Calculated properties

According to TASK on r2SCAN geometries, ZnTe:I (F-43m, [I] = 1.1×10²¹ cm⁻³, 6.25% of the Te sublattice) (ordered doping with neutral centers, lattice parameters constrained to undoped r2SCAN+rVV10 values, excluding spin-orbit coupling) (remark: the same calculation in HSE06 missed its lab check; the sampled k-points may miss some valleys) has an increase in the absorption threshold energy on adding the same number of electrons to the undoped host in jellium of 0.643 eV, an electron optical mass in the jellium-doped pure host at equal carrier density of 0.301 m₀ and an unscreened plasma frequency of the undoped host with the same number of electrons in a jellium background of 2.26 eV.
At the PBEsol ΔSCF on r2SCAN+rVV10 geometries level, a surface Mo atom (bonded to 10 Mo, and to N of the adsorbate; 0.1 Å above the adsorbate-free surface's top heavy atom; one of 5 alike) beside the adsorbed product of the step Ti(NMe2)3* → Ti(NMe2)2* + NMe2* (earlier: Ti(NMe2)4 dissociates at its bond to NMe2) on bare Mo(110) (coverage 0.89 per nm²) (remark: its lab check passed, but had no case like this; the product may have lower forms) shows a Mo 3d5/2 BE (vs. E<sub>F</sub>, one-point calibration to experiment) of 227.77 eV and a Mo 3d5/2 relative binding energy (substrate line set to zero) of -0.13 eV.
According to rev-vdW-DF2, an ordered monolayer of the sulfonic acid C12H26O3S (R-SO3H → RSO3* + H*, R = dodecyl, H* on a surface anion) on bare La<sub>2</sub>O<sub>3</sub>(0001) in its hexagonal polymorph (remark: this kind of calculation missed its lab check; at one density or more, includes a rearrangement of the surface) has a molecular areal density of lowest energy per molecule (candidates 2.99, 3.74 and 4.99) of 3.74 molecules/nm².
According to HSE06 on r2SCAN geometries, an O atom (bonded to 3 Ga; 2.63 Å from the defect) at an O vacancy (charge 0; the missing O was bonded to 3 Ga; nearest metals Ga at 1.4 Å, Ga at 1.6 Å, Ga at 2.6 Å, Ga at 3.3 Å and Ga at 3.3 Å) in amorphous Ga-Zn mixed oxide with a molar Ga-to-Zn ratio of 5:1 (remark: such values missed their lab check; a learned potential made the glass; includes a lasting rearrangement of the glass) has a ¹⁷O quadrupolar coupling constant C_Q of 5.73 MHz.
According to LAK on r2SCAN geometries, an O atom (bonded to 3 In and 1 Ga; 3.37 Å from the defect) at an O vacancy holding one H (charge +1; as H on metal; the missing O was bonded to 3 In and 1 Ga; nearest metals Ga at 1.8 Å, In at 2.2 Å, In at 2.3 Å, In at 2.8 Å and Ga at 3.4 Å) in amorphous In-Ga oxide (In:Ga = 3:1) (remark: such values missed their lab check; a learned potential made the glass) has a ¹⁷O quadrupolar coupling constant C_Q of -3.07 MHz.
At the HSE06 on r2SCAN geometries level, an O atom (bonded to 3 In; 3.17 Å from the defect) at an O vacancy holding two H (charge +2; as one H on metal and a hydroxyl; the missing O was bonded to 1 In, 1 Ga and 1 Zn; nearest metals Ga at 1.7 Å, In at 2.3 Å, Zn at 2.4 Å, In at 3.3 Å and Zn at 3.4 Å) in amorphous oxide with a metal composition of In:Ga:Zn = 2:1:2 (remark: such values missed their lab check; a learned potential made the glass) shows a ¹⁷O quadrupolar coupling constant C_Q of 3.54 MHz.
According to PBEsol ΔSCF on r2SCAN+rVV10 geometries, a surface Hf atom (bonded to 4 F and O, and to 2 N of the adsorbate; 0.4 Å above the adsorbate-free surface's top heavy atom) beside intact adsorbed Ta(NMe2)5 on monoclinic HfO<sub>2</sub>(-111) fluorinated to 18.3 F atoms/nm² (θ = 0.76 nm⁻²) (remark: its lab check passed, but had no case like this; the surface is metastable, as it has a lower form; a bond of the surface opens; less sure for a transition metal in a compound) has a Hf 4f7/2 relative binding energy (substrate line set to zero) of 0.75 eV.
At the r2SCAN on HSE06 geometries level, the Al<sub>Mg</sub>–N<sub>O</sub> center in rock salt MgO (charge +1, spin 1/2, about C2v symmetry, nucleus: N with 1 Al at 1.98 Å and 5 Mg at 2.15 to 2.24 Å, part of the defect and with the most spin) (remark: in a test radical the isotropic part was over 25% off the all-electron value) shows a ¹⁴N isotropic hyperfine coupling constant of 36.3 MHz and a nitrogen-14 anisotropic hyperfine parameter (A∥ − a)/2 of 35.4 MHz.